Formula; System; Functional; Smallest-magnitude principal value of the ¹⁴N hyperfine tensor [MHz]; Principal component of A(¹⁴N) with the second-largest magnitude [MHz]; Largest-magnitude principal value of the ¹⁴N hyperfine tensor [MHz]; Core-polarization correction to the ¹⁴N Fermi-contact hyperfine coupling [MHz]
α-GaN; Cd_Ga–In_Ga complex, charge 0, spin 1/2, about Cs symmetry, nucleus: N with 3 Ga at 1.94 to 1.95 Å and 1 Cd at 2.25 Å, with the most spin; HSE06; -5.73; -5.74; 72.4; -26.7